ZrTi₂SnS₈ [P2/m], Sb replacing Sn, 1/4 substitution
functional: r2SCAN+D3(BJ)
ΔE_sub: 0.79 eV

ordered Sn₀.₀₆₂₅Ge₀.₃₇₅Si₀.₅₆₂₅ [Pm], Pb replacing Si (site 1 of 9), 1/18 substitution
functional: MS-B86bl
remark: doubtful: it includes the strain energy of another functional's geometry
ΔE_sub: 1.13 eV

InGa5As4Sb2 [Pmm2], Si substituting for Ga (site 3 of 5), 1 in 10
functional: r²SCAN
ΔE_sub: 1.51 eV

VPt₃S₈ [P3̄m1], Rh replacing Pt (site 1 of 2), 1/9 substitution
functional: rVV10
ΔE_sub: -0.06 eV

stannite Cu₂CdSnTe₄, Hg replacing Cd, 1/4 substitution
functional: r²SCAN
ΔE_sub: 0.66 eV

Ni3Bi2Se2 [I213], S substituting for Se, 1 in 8
functional: r2SCAN+SOC
remark: doubtful: it includes the strain energy of another functional's geometry
ΔE_sub: -0.38 eV

Na3InCl6 [R-3], Te substituting for Cl, 1 in 18
functional: PET-OMat-S+D3(BJ) (machine-learned potential)
ΔE_sub: 3.49 eV

Au₄AgCu₂Sn₅ [P3m1], Ga replacing Au (site 2 of 4), 1/12 substitution
functional: HSE
ΔE_sub: 0.47 eV

Zr₃Ni₄Bi₂Sb₂ [Fmm2], Nb replacing Zr (site 2 of 2), 1/9 substitution
functional: HSE
remark: doubtful: it includes the strain energy of another functional's geometry
ΔE_sub: 1.79 eV

CuAsSe [Pnma], Si replacing As, 1/8 substitution
functional: LDA
remark: doubtful: it includes the strain energy of another functional's geometry
ΔE_sub: -0.23 eV

Sr₅Bi₂O₂ [P4/mmm], Na replacing Sr (14-fold site), 1/20 substitution
functional: PBEsol+D3
ΔE_sub: 2.05 eV

hexagonal BiPO₄ [P3₁21], As replacing P, 1/6 substitution
functional: HSE
remark: doubtful: it includes the strain energy of another functional's geometry
ΔE_sub: 4.08 eV

CuTi2Te4 [I41/amd], Hf substituting for Ti, 1 in 8
functional: HSE
remark: doubtful: it includes the strain energy of another functional's geometry
ΔE_sub: -1.02 eV

Pd₃In [Pm3̄m], Co replacing Pd, 1/24 substitution
functional: HSE
ΔE_sub: -0.42 eV

CdSnAsSb [Cc], Mg replacing Cd, 1/8 substitution
functional: r²SCAN
ΔE_sub: -0.68 eV

ordered Cd₀.₅Hg₀.₂₅Zn₀.₂₅S [P4̄m2], Te replacing S (next to 2 Cd and 2 Hg), 1/16 substitution
functional: r²SCAN
ΔE_sub: 0.60 eV

Ba₂As [I4/mmm], Sn replacing As, 1/10 substitution
functional: OFR2
remark: doubtful: it includes the strain energy of another functional's geometry
ΔE_sub: 1.11 eV

Hf₈CN₄ [R3̄m], As replacing N (site 2 of 2), 1/8 substitution
functional: r²SCAN
remark: doubtful
ΔE_sub: 4.12 eV

Ag₂Cr₂O₇ [P1̄], Pb replacing Ag (5-fold site), 1/8 substitution
functional: LDA
remark: doubtful: it includes the strain energy of another functional's geometry
ΔE_sub: -1.93 eV

Nb₁₀Ga₆C [P3̄1m], Si replacing Ga, 1/12 substitution
functional: r2SCAN+SOC
remark: doubtful: it includes the strain energy of another functional's geometry
ΔE_sub: -0.90 eV

Ag₃PO₄ [R3c], Ge replacing P, 1/8 substitution
functional: SG4
remark: doubtful: it includes the strain energy of another functional's geometry
ΔE_sub: 3.34 eV

Y4P3Se [I4/mmm], Bi substituting for Y (next to 5 P and 1 Se), 1 in 16
functional: LDA
remark: doubtful: it includes the strain energy of another functional's geometry
ΔE_sub: 4.31 eV

TiNbCAs [P6̄m2], Sb replacing As (next to 6 Ti), 1/8 substitution
functional: r2SCAN-L
remark: doubtful: it includes the strain energy of another functional's geometry
ΔE_sub: 1.36 eV

β-W-type Nb₃In, vanadium replacing Nb, 1/24 substitution
functional: GGA-PBEsol
ΔE_sub: 0.36 eV

TiAu₄ [C2/m], Bi replacing Ti, 1/6 substitution
functional: HSE
remark: doubtful: it includes the strain energy of another functional's geometry
ΔE_sub: 2.23 eV

SiO2 [P1], Nb substituting for Si (site 2 of 4), 1 in 16
functional: r²SCAN
remark: doubtful: it includes the strain energy of another functional's geometry
ΔE_sub: 2.53 eV

wurtzite-derived BeSiN₂, Sn replacing Si, 1/8 substitution
functional: GGA-PBEsol
remark: doubtful: the cell isn't fully relaxed
ΔE_sub: 4.37 eV

Cs2AgNbSe4 [C2/c], Sb substituting for Se, 1 in 16
functional: optB88-vdW
remark: doubtful: it includes the strain energy of another functional's geometry
ΔE_sub: 2.43 eV

MgCd₂SSe₂ [Imm2], As replacing Se, 1/10 substitution
functional: LDA
remark: doubtful: it includes the strain energy of another functional's geometry
ΔE_sub: 2.31 eV

Hf3ZrTiN5 [R3m], C substituting for N (site 2 of 5), 1 in 20
functional: MACE-MPA-0 (machine-learned potential)
ΔE_sub: 1.18 eV

Zr₅Te₄ [I4/m], Mg replacing Zr (7-fold site), 1/15 substitution
functional: GGA-PBEsol
ΔE_sub: 1.24 eV

ScPd₄As₂ [P4₂/mnm], P replacing As, 1/8 substitution
functional: PET-OMat-S (machine-learned potential)
ΔE_sub: -0.65 eV